First-principles data

Ti-Ni-Pd-Cu compound TiNi2Pd2Cu3 [#99]
functional: DFT-PBEsol
volume: 12.3 Å^3/atom

Ti2ScN (titanium scandium nitride) [#160]
functional: DFT-r2SCAN
DOS within ~0.2 eV of EF: 0.866 states/eV per atom
⟨vF⟩: 1.981 10⁵ m/s